Computed values

At the DD-RSH-CAM level, Si on C's site in C22H14 [P21] (site 2a at 0.45 0.62 0.85) shows an E(0/−1) - E<sub>VBM</sub> of 3.61 eV and an E<sub>CBM</sub> - E(0/−1) of 0.36 eV.
According to r²SCAN with HSE06 band edges, a germanium vacancy (V<sub>Ge</sub>) in Mg<sub>2</sub>SnGeN<sub>4</sub> [No. 31] has an E(+1/0) - E<sub>VBM</sub> of 1.75 eV and an E<sub>CBM</sub> - E(+1/0) of 0.98 eV.
At the DD-RSH-CAM level, nitrogen replacing oxygen (N<sub>O</sub>) in Sr<sub>2</sub>ScSbO<sub>6</sub> [No. 14] (Wyckoff 4e, x = 0.31, y = 0.23, z = 0.03) shows an E(+1/0) - E<sub>VBM</sub> of 2.56 eV, an E<sub>CBM</sub> - E(+1/0) of 4.77 eV, an E(0/−1) - E<sub>VBM</sub> of 3.44 eV and an E<sub>CBM</sub> - E(0/−1) of 3.90 eV.
At the r²SCAN with HSE06 band edges level, N on O's site in CsNa8B21O36 [I-4] (site 8g at 0.07 0.2 0.53) shows an E(+1/0) - E<sub>VBM</sub> of 0.38 eV, an E<sub>CBM</sub> - E(+1/0) of 6.18 eV, an E(0/−1) - E<sub>VBM</sub> of 2.72 eV and an E<sub>CBM</sub> - E(0/−1) of 3.84 eV.
According to r²SCAN with HSE06 band edges, a gallium vacancy (V<sub>Ga</sub>) in GaAl<sub>3</sub>As<sub>4</sub> [No. 215] has an E(0/−1) - E<sub>VBM</sub> of 0.57 eV, an E<sub>CBM</sub> - E(0/−1) of 1.33 eV, an E(−1/−2) - E<sub>VBM</sub> of 0.95 eV, an E<sub>CBM</sub> - E(−1/−2) of 0.95 eV, an E(−2/−3) - E<sub>VBM</sub> of 1.23 eV and an E<sub>CBM</sub> - E(−2/−3) of 0.67 eV.
At the HSE level, nitrogen replacing sulfur (N<sub>S</sub>) in Zn<sub>4</sub>SeS<sub>3</sub> [No. 215] shows an E(+1/0) - E<sub>VBM</sub> of 0.08 eV, an E<sub>CBM</sub> - E(+1/0) of 2.98 eV, an E(0/−1) - E<sub>VBM</sub> of 0.15 eV and an E<sub>CBM</sub> - E(0/−1) of 2.91 eV.
According to r²SCAN with HSE06 band edges, chlorine replacing oxygen (Cl<sub>O</sub>) in K<sub>2</sub>CdO<sub>2</sub> [No. 60] has an E(+1/0) - E<sub>VBM</sub> of 2.67 eV and an E<sub>CBM</sub> - E(+1/0) of 0.06 eV.
According to r²SCAN, the magnesium–magnesium complex (Mg<sub>Ti</sub>–Mg<sub>Ti</sub>) in anatase TiO<sub>2</sub> [No. 141] (remark: the host may rearrange around Mg_Ti–Mg_Ti(0); the host may rearrange around Mg_Ti–Mg_Ti(-1)) has an E(0/−1) - E<sub>VBM</sub> of 0.27 eV.
According to r²SCAN with HSE06 band edges, zirconium replacing scandium (Zr<sub>Sc</sub>) in Sc<sub>2</sub>In<sub>4</sub>O<sub>9</sub> [No. 165] has an E(+1/0) - E<sub>VBM</sub> of 3.99 eV and an E<sub>CBM</sub> - E(+1/0) of 0.02 eV.
According to HSE, Zr vacancy in HfZrO4 [P21] has an E(−2/−4) - E<sub>VBM</sub> of 1.94 eV and an E<sub>CBM</sub> - E(−2/−4) of 3.80 eV.
According to HSE, nitrogen replacing oxygen (N<sub>O</sub>) in Ca<sub>2</sub>Al<sub>2</sub>Hf<sub>2</sub>O<sub>9</sub> [No. 60] (4c site (0, 0.48, 0.25)) has an E(+1/0) - E<sub>VBM</sub> of 1.59 eV, an E<sub>CBM</sub> - E(+1/0) of 5.25 eV, an E(0/−1) - E<sub>VBM</sub> of 2.50 eV and an E<sub>CBM</sub> - E(0/−1) of 4.34 eV.
According to r²SCAN with HSE06 band edges, an arsenic antisite on the lithium site (As<sub>Li</sub>) in LiAsF<sub>6</sub> [No. 148] (remark: further charges may be stable) has an E(+2/0) - E<sub>VBM</sub> of 4.69 eV, an E<sub>CBM</sub> - E(+2/0) of 3.68 eV, an E(0/−1) - E<sub>VBM</sub> of 6.06 eV, an E<sub>CBM</sub> - E(0/−1) of 2.32 eV, an E(−1/−2) - E<sub>VBM</sub> of 6.32 eV and an E<sub>CBM</sub> - E(−1/−2) of 2.05 eV.